DFT results

formula & symmetry & case & method & remark & result & expt. \\
\hline
SnHfO$_{3}$ & R3m, no. 160 & biaxial ε$_{∥}$ = -4.5%, (0001) plane & mBEEF & - & strain energy per atom 59.62 meV atom⁻¹; mean biaxial stress (tension positive) -15.01 GPa & - \\
VZn3 & P63/mmc & - & PET-OMat-S (machine-learned potential) & without LO-TO splitting & highest Γ-point phonon frequency 281 cm-1 & - \\
LaZrBi & P4/nmm & - & HSE06 & - & volume per atom 29.2 Å³/atom & - \\
Cr3Si-type Nb$_{3}$Sb & - & - & LDA & - & density of states within about 0.4 eV of the Fermi energy 0.737 states/eV per atom & - \\
Mo$_{2}$TiS$_{3}$Se$_{3}$ & R3, no. 146 & - & PBEsol & - & density of states within about 0.2 eV of the Fermi energy 0.463 states/eV per atom & - \\
K$_{2}$LaBiSe$_{4}$ & P2/m, no. 10 & - & vdW-DF3-opt1 & doubtful & CBM effective mass 0.29 m_e & - \\
Cd$_{2}$Cu$_{5}$O$_{7}$ & R3m, no. 160 & - & vdW-DF-cx & - & density of states within about 0.4 eV of the Fermi energy 0.861 states/eV per atom & - \\
Y$_{2}$Se$_{3}$ & C2/m, no. 12 & biaxial ε$_{∥}$ = -1.5%, (001) plane & HSE06 & - & maximum distance from Y to its first-shell neighbors 2.889 Å; lattice strain Δd/d$_{0}$ of the (001) planes 1.089 % & - \\
Rh3Pt3Au2Zn4 & I4/mmm & -0.8% uniaxial strain along [001] & r2SCAN & - & avg. transverse strain ε$_{T}$ 0.378 % & - \\
ScHfMo$_{4}$ & F-43m, no. 216 & at p = 10 GPa & PBEsol & - & volume per atom 16.7 Å³/atom & - \\
BaTiNb$_{2}$O$_{8}$ & P-3m1, no. 164 & - & r2SCAN & - & volume per atom 17.0 Å³/atom & - \\
In$_{3}$Al$_{2}$P$_{3}$N$_{2}$ & R3m, no. 160 & - & PBEsol & without LO-TO splitting & highest Γ-point phonon frequency 674 cm-1 & - \\
Zr2S & P-3m1 & - & HSE06 & - & density of states within about 0.2 eV of the Fermi energy 0.270 states/eV per atom; Fermi velocity averaged over the Fermi surface 4.727 10⁵ m/s & - \\
IrSnTe & P2$_{1}$/c, no. 14 & biaxial ε$_{∥}$ = -1.5%, (001) plane & PBEsol & doubtful: two programs disagree under PBEsol & strain energy per atom 8.545 meV atom⁻¹ & - \\
MgCdSn2P4 & I-4 & - & r2SCAN & - & CBM effective mass 0.12 m_e & - \\
HgCdC$_{4}$N$_{4}$S$_{4}$ & I-4, no. 82 & in the unit cell of HgZnC$_{4}$N$_{4}$S$_{4}$ & PBEsol & - & static dielectric constant κ 5.8 & - \\
Ba2RhPd & R3m & +2.25% uniaxial strain along [1-100], other dimensions held & r2SCAN & - & avg. NN distance r$_{NN}$ 2.948 Å; shortest Ba nearest-neighbour distance 3.280 Å; maximum distance from Ba to its first-shell neighbors 3.346 Å & - \\
KCo2As2 & I4/mmm & - & PBEsol & without LO-TO splitting & highest Γ-point phonon frequency 326 cm-1 & - \\
antiperovskite La$_{3}$InO & Pm-3m, no. 221 & at p = 1 GPa & r²SCAN+SOC & - & volume per atom 25.9 Å³/atom & - \\
Y$_{4}$NS$_{3}$ & Cmmm, no. 65 & - & HISS & - & volume per atom 19.3 Å³/atom & - \\
CdHfN$_{2}$ & R-3m, no. 166 & - & SevenNet-l3i5 (machine-learned potential) & - & elastic stiffness coefficient c$_{44}$ 14.32 GPa; Poisson's ratio (Hill) 0.385 & - \\
K2NiF4-type Ca$_{2}$SiO$_{4}$ & - & biaxial ε$_{∥}$ = +1%, (100) plane & PBEsol & - & static dielectric constant κ 16.9 & - \\
WNi$_{8}$ & I4/mmm, no. 139 & - & HSE06 & - & volume per atom 10.9 Å³/atom & - \\
Li$_{2}$AuI & Fm-3m, no. 225 & - & ωB97X & - & calculated bandgap energy 3.85 eV & - \\
Cu$_{2}$CdGeSe$_{2}$S$_{2}$ & P1, no. 1 & - & r²SCANh & - & volume per atom 21.4 Å³/atom & - \\
Cu$_{2}$O & Fd-3m, no. 227 & - & vdW-DF3-opt2 & - & energy difference ΔE with respect to the Pn-3m phase 222.1 meV atom⁻¹ & - \\
Ti$_{2}$Zn & P6$_{3}$/mmc, no. 194 & - & MACE-MPA-0 (machine-learned potential) & - & ΔE$_{f}$ -0.12 eV per atom & - \\
BiNbO$_{4}$ & Cmc2$_{1}$, no. 36 & uniaxially strained by +0.75% along [010] & HSE06 & - & calculated bandgap energy 3.73 eV & unstrained BiNbO4 (phase not stated): band gap 2.6 eV \\
InGa6P7 & R3m & at 2 GPa & GFN1-xTB (tight binding) & - & volume per atom 22.2 Å³/atom & - \\
Mg3ZnGe8 & R-3m & - & MACE-MPA-0 (machine-learned potential) & - & ΔE$_{f}$ 0.01 eV per atom & - \\
Ba$_{2}$Sb$_{3}$AsBi$_{2}$ & P1, no. 1 & - & PBEsol & - & volume per atom 33.8 Å³/atom & - \\
Ba$_{2}$AgCuS$_{4}$ & P4/mmm, no. 123 & - & PET-OMAD-S (machine-learned potential) & - & volume per atom 24.2 Å³/atom & - \\